Compound & Symmetry & System & Theory & Calculated band gap [eV] & lab value \\
\hline
RuGa$_{2}$(001) & Fddd & 6.5 Å film & HSE & 0.0 & bulk RuGa2 (Fddd): band gap = 0.42 eV (thermal gap) \\
ordered Ba$_{2}$As$_{0.5}$P$_{0.5}$ & P4/mmm & - & WC & 0.0 & - \\
MnCuFe$_{8}$Pd$_{4}$Ni$_{2}$ & I4/mmm & - & r²SCAN & 0.0 & - \\
ordered Hg$_{0.25}$Zn$_{0.75}$S$_{0.25}$Te$_{0.75}$ & P3m1 & - & HSE & 0.5 & - \\